We ran rev-vdW-DF2 on the dissociation of adsorbed Hacac into adsorbed acac and H on Ru(0001) (Hacac: acetylacetone (enol), acac: acetylacetonate) (remark: not checked against measurements) and found that its reaction energy at infinite separation of the adsorbed species is -0.59 eV.